Calculated properties

[r2SCAN+rVV10] CdIn2F4 (I4/mmm): formation energy = -1.99 eV/atom
[DFT (r2SCAN)] tetragonal Mo₂CuAl₅ (P4/mmm): formation energy = -0.31 eV/atom